DFT results

1. (112̄0) intermetallic MnCo surface (P6̄m2), film 7.3 angstroms in thickness: WC (remark: doubtful) WF 4.1 eV
2. IrPd (R-3m), (11-20) surface, 9.5 Å film: DFT (PBEsol) WF 5.0 eV
3. (101̄1) rhombohedral Ni₃S₂ surface, film 12.2 angstroms in thickness: r2SCAN+rVV10 WF 4.7 eV
4. (110) zinc blende NbN surface, film 10.1 angstroms in thickness: DFT (PBE) WF 4.2 eV; vs measured: NbN (phase not stated): work function = 3.92 eV
5. Ni, (0001)-oriented slab, t ≈ 10 Å, outermost Ni atoms replaced with Au: DFT (PBEsol) WF 5.1 eV
6. (001) intermetallic InBi surface (P4/nmm), film 19.5 angstroms in thickness: DFT (PBE) WF 4.1 eV
7. TiSi (titanium silicide), (100)-oriented slab, t ≈ 7 Å, outermost Ti atoms replaced with Ta: PW91 WF 3.8 eV
8. ScCu2N2Cl (P-6m2), (11-20) surface, 7.9 Å film: AM05 WF 4.5 eV
9. (110) intermetallic CuSn₄ surface (Ccce), film 11.1 angstroms in thickness: DFT-LDA WF 4.5 eV
10. CSi3 (R3m), (11-20) surface, 6.8 Å film: PBE+D3 WF 4.8 eV
11. intermetallic Ag₂In₅, (001)-oriented slab, ~7 Å thick ({210} of the parent cubic lattice), outermost In replaced by Al: DFT (PBEsol) WF 4.3 eV
12. (0001) intermetallic WRh₃ surface (P6₃/mmc), film 8.7 angstroms in thickness: DFT (PBEsol) WF 5.3 eV
13. (112̄0) intermetallic Cu₂GaBi surface (P6̄m2), film 8.1 angstroms in thickness: DFT (PBEsol) WF 4.5 eV
14. (110) WGeSi surface (I4mm), film 7.0 angstroms in thickness: DFT (PBE) WF 4.4 eV
15. NiSi (nickel silicide) (Pmmn), (010) surface plane, film 6.5 angstroms in thickness: DFT (PBEsol) WF 4.9 eV; vs measured: NiSi (Pnma): work function = 4.84 eV
16. Tl₂WCl₆ (thallium tungsten chloride) (Fm3̄m), (110) surface plane, film 7.1 angstroms in thickness: DFT (PBE) WF 4.6 eV
17. GaS (gallium sulfide), lead-for-gallium substitution (PbGa) in a sheet, substitution level 1/18: PBE+D3(BJ) (remark: doubtful) WF 4.6 eV
18. W2Mo (I4/mmm), (001) surface, 9.4 Å film: DFT (PBEsol) WF 4.3 eV
19. BiSbSeTe₂, neutral antimony monovacancy (VSb) (next to 1 Se and 5 Te) in a sheet, 20 atoms/cell: DFT-LDA WF 5.4 eV
20. MnFe, (101) film, about 8 Å thick ({111} on the underlying cubic axes), with Pt for the outermost Mn: PW91 (remark: doubtful: the cells may be in different spin or electronic states, so their differences needn't come from the stated change) WF 5.4 eV
21. (0001) intermetallic Re₂Cr surface (P3̄m1), film 19.7 angstroms in thickness: r2SCAN meta-GGA (remark: doubtful) WF 5.1 eV
22. (001) intermetallic AgCuSn surface (I4/mmm), film 12.8 angstroms in thickness: DFT (PBE) WF 4.3 eV
23. (110) B2 HfRu surface (Pm3̄m), film 6.8 angstroms in thickness: DFT (PBE) WF 4.4 eV
24. TiNbC₂ (titanium niobium carbide) (R3̄m), (101̄0) surface plane, film 3.6 angstroms in thickness: DFT (PBEsol) WF 3.7 eV